First-principles data

With rev-vdW-DF2, we obtain for pyridine adsorbed on bare Mo(110) (coverage 0.89 per nm², intact) (remark: the same calculation in r2SCAN+rVV10 missed its lab check) an energy of adsorption, negative when adsorption is favorable of -2.86 eV.

With RPBE-D3//r2SCAN+rVV10, we obtain for Ga(NMe2)3 adsorbed on hydroxylated α-Al2O3(0001), with 15.3 bridging OH per nm² (molecular adsorption, coverage 0.73 nm⁻²) (remark: not checked against measurements; counts from the monomer, though the vapour can be largely dimers) an energy of adsorption, negative when adsorption is favorable of -1.55 eV.

Calculations on CO/Al-terminated RuAl(100) with an I precoverage of 5.6 nm⁻² (A = 1.07 nm²) with rev-vdW-DF2 (remark: this method missed its lab check on clean surfaces; the surface itself rearranges) yield an Ead (negative = bound) of -1.03 eV and a weakening of adsorption relative to the clean surface (positive if weaker) of -0.18 eV.

With r2SCAN+rVV10, we obtain for WCl6 adsorbed on hydroxylated monoclinic HfO2(-111), with 2.3 terminal OH and 2.3 bridging OH per nm² (coverage 0.76 per nm², intact) (remark: not checked against measurements; at best metastable, as a reacted form is lower in r2SCAN+rVV10; a bond of the surface opens) an energy of adsorption, negative when adsorption is favorable of -1.49 eV.

Calculations on HfCl4 adsorbate on Si–H-functionalized α-cristobalite SiO2(101) (Si–H: 4.9 nm⁻²) (molecular adsorption, coverage 0.61 nm⁻²) with RPA@PBEsol//r2SCAN+rVV10 (remark: not checked against measurements) yield an energy of adsorption, negative when adsorption is favorable of -0.29 eV.

With rev-vdW-DF2, we obtain for C2H4 adsorbed on Ru(0001)-(2×2)-O with 0.25 ML O in hcp hollows (molecular adsorption, coverage 0.99 nm⁻²) (remark: not checked against measurements) an energy of adsorption, negative when adsorption is favorable of -1.15 eV.

With r2SCAN+rVV10, we obtain for octafluorocyclobutane adsorbed on bare θ-TaN(0001), ending in Ta (coverage 1.12 per nm², intact) (remark: this method missed its lab check; the surface is metastable, as it has a lower form; at best metastable, as a reacted form is lower in r2SCAN+rVV10) an energy of adsorption, negative when adsorption is favorable of -0.37 eV.

With HSE06-D3//r2SCAN+rVV10, we obtain for SiMe2(NMe2)2 adsorbed on bare bixbyite Y2O3(111) (molecular adsorption, coverage 0.52 nm⁻²) (remark: not checked against measurements) an energy of adsorption, negative when adsorption is favorable of -1.78 eV.

Calculations on BuSH adsorbed on Si(100)-(2×1), with one H on each dimer atom (molecular adsorption, coverage 0.85 nm⁻²) with rev-vdW-DF2//r2SCAN+rVV10 (remark: not checked against measurements) yield an energy of adsorption, negative when adsorption is favorable of -0.38 eV.

With optB88-vdW//rev-vdW-DF2, we obtain for CH3I adsorbed on the Al/Rh termination of RhAl(110) (remark: the same calculation in rev-vdW-DF2 missed its lab check) an Ead (negative = bound) of -0.92 eV and a ΔEf (vs. CH4(g), HI(g), H2(g)) of -0.28 eV.

Calculations on InMe3 adsorbed on TiN(111), with a full layer of O in the places of the next N (molecular adsorption, coverage 1.08 nm⁻²) with rev-vdW-DF2 (remark: not checked against measurements; an idealized termination; at best metastable, as a reacted form is lower in r2SCAN+rVV10) yield an energy of adsorption, negative when adsorption is favorable of -0.56 eV.

Calculations on CH3CH(CH3)OH adsorbed on Ir(111) precovered with 11.6 F per nm² (1.03 nm² cell) with RPBE//rev-vdW-DF2 (remark: the same calculation in rev-vdW-DF2 missed its lab check on clean surfaces) yield an Ead (negative = bound) of -0.83 eV and a weakening of adsorption relative to the clean surface (positive if weaker) of -0.87 eV.

With RPBE-D3//r2SCAN+rVV10, we obtain for Ge(100)-(2×1) with one OH and one H on each dimer (OH all on the same side of the row) and adsorbed NH2 (molecular adsorption, coverage 0.78 nm⁻²) (remark: not checked against measurements; at best metastable, as a reacted form is lower in r2SCAN+rVV10; a bond of the surface opens) an energy of adsorption, negative when adsorption is favorable of -1.61 eV.

With ωB97M-V//r2SCAN+rVV10, we obtain for hydroxylated monoclinic ZrO2(-111) with 4.5 bridging OH per nm² and atomic S adsorbed (coverage of 0.75 nm⁻²) (remark: not checked against measurements) an energy of adsorption, negative when adsorption is favorable of -2.33 eV.

Calculations on C2H2 on the (111) surface of rhodium precovered with 11.9 oxygen atoms per nm² (A = 1.01 nm²) with rev-vdW-DF2 (remark: this method missed its lab check on clean surfaces; the layer rearranges into a higher form than its reference, and a lower one may exist) yield an Ead (negative = bound) of -1.61 eV and a weakening of adsorption relative to the clean surface (positive if weaker) of 1.25 eV.

Calculations on 1,2,4-triazole adsorbed on β-Si3N4(0001) with 6.0 F and 6.0 NH per nm² (molecular adsorption, coverage 0.67 nm⁻²) with RPBE-D3//r2SCAN+rVV10 (remark: not checked against measurements) yield an energy of adsorption, negative when adsorption is favorable of -0.49 eV.

Calculations on SF6 adsorbed on bare rutile-phase TiO2(110) (molecular adsorption, coverage 0.87 nm⁻²) with RPBE-D3//r2SCAN+rVV10 (remark: not checked against measurements; depends on the slab's thickness) yield an energy of adsorption, negative when adsorption is favorable of -0.25 eV.

Calculations on adsorbed TiCl4 on fluorinated bixbyite-phase In2O3(111) with a bridging F density of 3.4 nm⁻² (molecular adsorption, coverage 0.56 nm⁻²) with rev-vdW-DF2//r2SCAN+rVV10 (remark: not checked against measurements; a bond of the surface opens) yield an energy of adsorption, negative when adsorption is favorable of -1.55 eV.

With optB88-vdW//rev-vdW-DF2, we obtain for N2* on ScSi(010) (Sc/Si termination, cell with c < a < b) (remark: the same calculation in rev-vdW-DF2 missed its lab check) an Ead (negative = bound) of -0.82 eV and a formation energy with NH3(g) and H2(g) as reference states of 0.73 eV.